When initially bare rutile GeO2(110), after replacing 2.8 O per nm² by S (cell area 1.07 nm²) is calculated with r2SCAN+rVV10 (remark: from a provisional projection; sensitive to the slab's thickness), the bond-averaged S-Ge ICOHP for added S atoms with Ge coordination number 2 is -6.44 eV and the ⟨ICOBI⟩(S–Ge), added S, CN_Ge = 2 is 0.85.